Simulation summary

orthorhombic SrSbO2Cl [#63] by HSE06 with spin-orbit coupling → HSE06 band gap including spin–orbit coupling 4.20 eV, HSE06 topologically non-trivial gap 0.00 eV
laitakarite (Bi4Se2S) by HSE06 with spin-orbit coupling, spins along c → HSE06 band gap including spin–orbit coupling 0.00 eV